Calculated properties

1. layered hexagonal (held flat) Al0.67Sc0.33N with Y on 16.7% of the cation sites, clamped to the wurtzite phase's (0001) plane at +1% biaxial strain, one quasi-random Al24Sc16Y8N48 cell: PBEsol (remark: the same calculation in HSE06 missed its lab check) calculated band-gap energy (counting any defect levels) 0.9 eV
2. isolated slab with 6 metal-atom layers built from bulk P21/c Hf0.5Zr0.5O2 in the (001) orientation, Hf and Zr in alternate planes, 2×1 cell, bare, doped with 2 Sc for Hf and 1 O vacancy per 53 Å² cell, dopants in the middle layers: r2SCAN+rVV10 (remark: not checked against measurements; its sign can depend on which middle layer the dopants took) dopant-induced change in the vacuum energy difference across the slab (surface with higher E_vac before doping minus the opposite surface) -0.30 eV
3. surface step NH3* + O* → NH2* + OH* on the Si/Ti-terminated (0001) face of Ti5Si3: harmonic transition-state theory on r2SCAN+rVV10//rev-vdW-DF2 (remark: the same calculation in rev-vdW-DF2 missed its lab check on barriers; run without spin, with rev-vdW-DF2's change with spin added; the program warned about an electronic state; an adsorbed atom has sunk below the surface) lg(k_f/s⁻¹) at 200 °C, site-normalised, unit coverages -7.5, lg(k_f/s⁻¹) at 300 °C, site-normalised, unit coverages -4.0, lg(k_f/s⁻¹) at 400 °C, site-normalised, unit coverages -1.5
4. In-Ga-Zn oxide (amorphous, 1:4:1 metal atomic ratio), O atom (bonded to 1 In and 2 Ga; 3.18 Å from the defect) at an O vacancy (charge +2; the missing O was bonded to 3 In and 1 Ga; nearest metals In at 2.4 Å, In at 2.5 Å, In at 2.5 Å, Ga at 2.5 Å and Ga at 3.2 Å): LAK on r2SCAN geometries (remark: such values missed their lab check; a learned potential made the glass; includes a lasting rearrangement of the glass) C_Q(¹⁷O) 3.48 MHz
5. the gas-phase dissociative ionization e⁻ + Mg(EtCp)(NH2) → Mg(NH2)⁺ + EtCp + 2 e⁻: r2SCAN-D4//ωB97X-D3(BJ) (remark: not checked against measurements) thermodynamic threshold (T = 0 K) 10.49 eV
6. Al2O3 on (001) silicon, O atom (bonded to 1 H at 0.98 Å and 2 Al at 1.86 to 1.93 Å; bonded to the added H; 2.3 Å into the amorphous Al2O3 from the interface) at an O vacancy with added 2 H (charge +2; 1.0 Å into the amorphous Al2O3 from the interface) in a stack: PBEsol ΔSCF on HSE06 geometries (remark: atoms' shifts narrowly missed their lab check; one small model of the interface; includes a wider rearrangement of the stack; the passivant doesn't stay bonded at the defect) O 1s XPS peak shift toward higher binding energy from the average position inside the amorphous Al2O3 before the defect is introduced 1.84 eV, initial-state contribution to the O 1s core-level shift relative to the mean line position inside defect-free amorphous Al2O3 1.75 eV, ΔBE(O 1s), final-state component, w.r.t. avg. BE inside defect-free a-Al2O3 0.09 eV
7. gallium zinc oxide (amorphous, 1 Ga per 1 Zn), Zn atom (bonded to 4 O; 2.89 Å from the defect) at interstitial H (charge -1; as a hydroxyl; nearest metals Ga at 2.3 Å, Zn at 2.4 Å, Zn at 2.6 Å, Zn at 2.7 Å and Zn at 2.9 Å): r²SCAN (remark: such values missed their lab check; a learned potential made the glass; metals trap two of the electrons) QCC C_Q for Zn-67 26.8 MHz, η_Q 0.81
8. gallium zinc oxide (amorphous, 1 Ga per 2 Zn), O atom (bonded to 1 Ga and 3 Zn; 2.95 Å from the defect) at an O vacancy (charge 0; the missing O was bonded to 1 Ga and 2 Zn; nearest metals Ga at 1.5 Å, Zn at 1.5 Å, Zn at 1.9 Å, Ga at 3.0 Å and Zn at 3.3 Å): r²SCAN (remark: such values missed their lab check; a learned potential made the glass) C_Q(¹⁷O) -1.31 MHz, η_Q 0.31
9. surface-fluorinated bixbyite In2O3(111) (F coverage: 3.4 atoms/nm²), ligand transfer F* + HBr → Br* + HF, which hands Br to a top In atom (originally bonded to 3 O and 3 F), 1.78 nm² cell: transition-state theory on ωB97M-V//r2SCAN+rVV10 (remark: r2SCAN+rVV10 missed its lab check on barriers; a barrierless path may exist) log10 r (r in s⁻¹ per free site) from the gas phase at 1 Torr, 150 °C -1.1, log10 r (r in s⁻¹ per free site) from the gas phase at 1 Torr, 250 °C -0.5, log10 r (r in s⁻¹ per free site) from the gas phase at 1 Torr, 350 °C 0.0
10. TiN(001)/a-SiO2/TiN(001) MIM structure with 1.7 added oxygen atoms per nm², Ti atom (bonded to 5 N at 2.02 to 2.14 Å and 1 H at 2.08 Å; bonded to the added H; in the electrode's outer plane) at H on O's site (2.0 Å into the amorphous SiO2 from the electrode's outer plane) in a stack: PBEsol ΔSCF on r2SCAN geometries (remark: atoms' shifts narrowly missed their lab check; one small model of the interface) ΔE_B(Ti 2p) relative to the same atom in the defect-free system 0.06 eV, initial-state Ti 2p binding energy shift relative to the same atom in the defect-free structure 0.04 eV, core-hole screening contribution to the Ti 2p shift with respect to the same atom in the absence of the defect 0.02 eV
11. amorphous Al2O3 on an amorphous InGaZn4O7 substrate, O atom (bonded to 3 Zn at 1.84 to 2.28 Å and 1 In at 2.20 Å; 2.6 Å from the defect's centre; 2.8 Å into the amorphous InGaZn4O7 from the interface) at an O vacancy (charge +2; 2.2 Å into the amorphous InGaZn4O7 from the interface) in a stack: r2SCAN ΔSCF on HSE06 geometries (remark: atoms' shifts narrowly missed their lab check; one small model of the interface) O 1s XPS peak shift toward higher binding energy from the average position inside the amorphous InGaZn4O7 before the defect is introduced 0.68 eV
12. the gas-phase oxidative addition Ir(EtCp)(CO) + CH4 → IrH(EtCp)(CH3)(CO): transition-state theory with Eckart tunneling on ωB97M-V//ωB97X-D3(BJ) (remark: this method missed its lab check on rates; needs a change of spin, so may be far slower; may be far slower at low pressure; a path in another spin may be far faster; strong spin-orbit coupling is left out) log10(k_∞/cm³ molecule⁻¹ s⁻¹) at 100 °C on the triplet surface -33.0, log10(k_∞/cm³ molecule⁻¹ s⁻¹) at 200 °C on the triplet surface -28.7, log10(k_∞/cm³ molecule⁻¹ s⁻¹) at 300 °C on the triplet surface -25.8, log10(k_∞/cm³ molecule⁻¹ s⁻¹) at 400 °C on the triplet surface -23.7
13. the reaction Ru(C2H5)Cp(CO)2* → Ru(C2H4)Cp(CO)2* + H* on Ru(0001) precovered with 7.5 CO per nm², 1.59 nm² cell: harmonic transition-state theory on RPBE//rev-vdW-DF2 (remark: may be too fast, as any rise to the separated fragments isn't counted; the reactant is unbound in this method, so this means little) log10(k_f/s⁻¹) at 200 °C 0.2, log10(k_f/s⁻¹) at 300 °C 2.4, log10(k_f/s⁻¹) at 400 °C 4.0
14. alpha-alumina, Ag_Al defect, charge -1, spin 1/2, about C1 symmetry, nucleus: O with 3 Al at 1.81 to 1.95 Å and 1 Ag at 2.02 Å, 2.02 Å from the atom with the most spin: r2SCAN on HSE06 geometries (remark: the sign means little, as η is near 1) ¹⁷O quadrupolar coupling constant C_Q 2.53 MHz
15. β-gallium oxide [C2/m], Ta_Ga defect, charge +1, spin 1/2, on the Ga site with 6 O at a mean 2.00 Å, about Cs symmetry, nucleus: Ga with 6 O at 1.91 to 2.08 Å, 3.14 Å from the atom with the most spin, mean of 2 alike: r2SCAN on HSE06 geometries (remark: sensitive to the k-mesh; the isotropic part lacks core polarization; in a test radical the isotropic part was over 25% off the all-electron value) isotropic hyperfine parameter a(⁶⁹Ga) 437 MHz, ⁶⁹Ga anisotropic hyperfine parameter b (A∥ = a + 2b) 2.69 MHz
16. rutile germanium dioxide [P4_2/mnm], Ga_Ge defect, net spin 1 μB at charge 0 and 0 μB at charge -1: DD-r2SCAN (remark: such values missed their lab check) photon energy of vertical emission on electron capture at charge 0, if radiative 2.60 eV, optical ionization energy (vertical) for hole detrapping from charge 0 2.40 eV
17. reaction Rh(Me-amd)(CO)2* + O* → Rh(Me-amd)(CO)* + CO2* on Rh(111) precovered with 10.2 O per nm², 1.57 nm² cell, Me-amd: N,N'-dimethylacetamidinate: optB88-vdW//rev-vdW-DF2 (remark: the same calculation in rev-vdW-DF2 missed its lab check on clean surfaces' barriers; the barrier may be too high, as the path starts above the reactants' lowest state; the barrier may be too low, as DFT didn't follow the whole path; a lower path may have been missed; DFT didn't follow the whole path) E_TS − E_IS, with the reactants adsorbed separately as the initial state 1.29 eV
18. β-Si3N4(0001) with 6.0 NH2 and 6.0 NH per nm², after adding 2.7 HCl per nm², one impact of a neutral 25 eV Ar atom, incident along the normal, on a line that passes 1.67 Å from Cl 1.9 Å above the top and 1.51 Å from H 0.5 Å above the top, slab at 0 K, depths below the host's highest atom, negative above it: r2SCAN molecular dynamics (remark: one trajectory, not a mean) change in potential energy ΔU at t = 38.5 fs 1.19 eV, change in potential energy ΔU at t = 45.2 fs 2.59 eV, change in potential energy ΔU at t = 57.8 fs 9.08 eV, change in potential energy ΔU at t = 60.4 fs 9.84 eV, change in potential energy ΔU at t = 125.4 fs 13.68 eV, change in potential energy ΔU at t = 165.8 fs 8.83 eV
19. the gas-phase protolysis AlH(CH3)2 + CH3C(O)OH → AlH(CH3C(O)O)(CH3) + CH4: transition-state theory with Eckart tunneling on CCSD(T)//ωB97X-D3(BJ) (remark: the same calculation in ωB97M-V missed its lab check on rates; in ωB97M-V at 300 °C it's limited by collisions, so only an upper bound; overstated, as the saddle lies below the reactants) log10 of the bimolecular rate constant in cm³/(molecule·s) at 100 °C (high-pressure limit) -9.4, log10 of the bimolecular rate constant in cm³/(molecule·s) at 200 °C (high-pressure limit) -9.3, log10 of the bimolecular rate constant in cm³/(molecule·s) at 300 °C (high-pressure limit) -9.4, log10 of the bimolecular rate constant in cm³/(molecule·s) at 400 °C (high-pressure limit) -9.6
20. a-InGaZnO4 at a low density of 5.24 g/cm³, O atom (bonded to 3 In and 1 Ga; 3.41 Å from the defect) at an O vacancy with one H 3.9 Å away (charge -1; as H on metal; the missing O was bonded to 2 In and 1 Ga; the metals nearest to the vacant site are In at 1.6 Å, In at 2.0 Å, In at 2.9 Å, In at 3.5 Å and Ga at 3.5 Å): HSE06 on r2SCAN geometries (remark: such values missed their lab check; a learned potential made the glass; metals trap two of the electrons, and in HSE06 such forms are almost never as stable as charge +1) C_Q(¹⁷O) -3.39 MHz
21. In-Ga-Zn oxide (amorphous, 3:1:1 metal atomic ratio), Zn atom (bonded to 4 O; 2.85 Å from the defect) at an O vacancy with one H 2.7 Å away (charge -1; as H on metal; the missing O was bonded to 4 In; the metals nearest to the vacant site are In at 1.9 Å, In at 2.3 Å, In at 2.6 Å, In at 2.7 Å and In at 2.8 Å): HSE06 on r2SCAN geometries (remark: such values missed their lab check; a learned potential made the glass; it may ionize in a larger cell; metals trap two of the electrons, and in HSE06 such forms are almost never as stable as charge +1) QCC C_Q for Zn-67 -25.2 MHz
22. bare W(110), C atom (bonded to H and 2 C, and to 2 W of the surface; C-C 1.44 to 1.46 Å, C-surface W 2.54 to 2.62 Å) of intact adsorbed benzotriazole, coverage 0.88 per nm²: r2SCAN ΔSCF on r2SCAN+rVV10 geometries (remark: not checked against measurements) core-level C 1s binding-energy shift (relative to C bonded to H and 2 C in gaseous benzotriazole, 1.38 and 1.41 Å from its heavy neighbours, after adding the adsorbate-free surface's work function) -1.12 eV, initial-state part of the C 1s shift (relative to C bonded to H and 2 C in gaseous benzotriazole, 1.38 and 1.41 Å from its heavy neighbours, after adding the adsorbate-free surface's work function) 1.68 eV, final-state (screening) part of the C 1s shift (relative to C bonded to H and 2 C in gaseous benzotriazole, 1.38 and 1.41 Å from its heavy neighbours, after adding the adsorbate-free surface's work function) -2.80 eV
23. diamond cubic silicon [Fd-3m], Au_Si–S_Si center, net spin 1 μB at charge 0 and 0 μB at charge -1: HISS + one-dimensional multiphonon theory with HSE06 coupling (remark: such values missed their lab check badly, and real capture can be far faster) σ_n (direct multiphonon, 300 K, q = 0) 2.5e-15 cm²
24. gas-phase dissociation Hf(NMe2)3(O2CH) → Hf(NMe2)3 + O2CH: PBE0-D3(BJ)//ωB97X-D3(BJ) (remark: not checked against measurements) bond dissociation energy (BDE) at 0 K 5.69 eV